Calculated properties

clean Cu(111), ordered monolayer of the thiol C10H5F17S (R-SH → RS* + ½ H2, R = 1H,1H,2H,2H-perfluorodecyl), 2.6 molecules per nm², 1 per cell by optB88-vdW on rev-vdW-DF2 geometries (remark: this kind of calculation missed its lab check; without the metal adatoms that real thiolates bind; such changes were mostly too negative; noisy by about 0.05 eV) => ΔWF upon coating -0.15 eV
hydroxylated (0001) surface of α-Al2O3 with a bridging OH coverage of 15.3 per nm², ordered monolayer of the silanetriol C10H7F17O3Si (O-H* + R-Si(OH)3 → O-Si(OH)2R* + H2O, R = 1H,1H,2H,2H-perfluorodecyl), 3.41 molecules per nm², 2 per cell by BEEF-vdW on rev-vdW-DF2 geometries (remark: this kind of calculation missed its lab check; such changes were mostly too negative; the silanes aren't cross-linked) => change in work function after coating, taken as the vacuum-level step with band bending neglected 1.74 eV
clean Mo(110), ordered monolayer of the amine C12H27N (R-NH2 → RNH2*, R = dodecyl), 4.09 molecules per nm², 2 per cell by rev-vdW-DF2 (remark: this kind of calculation missed its lab check; such changes were mostly too negative) => ΔWF upon coating -2.45 eV
bare monoclinic HfO2(-111) substrate, ordered monolayer of the alcohol C12H26O (R-OH → RO* + H*, R = dodecyl, H* on a surface anion), 2.29 molecules per nm², 1 per cell by optB88-vdW on rev-vdW-DF2 geometries (remark: this kind of calculation missed its lab check; such changes were mostly too negative) => change in work function after coating, taken as the vacuum-level step with band bending neglected -0.63 eV
clean W(110), ordered monolayer of the phosphonic acid C10H6F17O3P (R-PO(OH)2 → RPO3H* + ½ H2, R = 1H,1H,2H,2H-perfluorodecyl), 3.54 molecules per nm², 1 per cell by rev-vdW-DF2 (remark: this kind of calculation missed its lab check; such changes were mostly too negative) => ΔWF upon coating -0.15 eV
clean Ru(0001), ordered monolayer of the alcohol C8H18O (R-OH → RO* + ½ H2, R = octyl), 4.54 molecules per nm², 2 per cell by optB88-vdW on rev-vdW-DF2 geometries (remark: this kind of calculation missed its lab check; such changes were mostly too negative; noisy by about 0.05 eV) => ΔWF upon coating -1.66 eV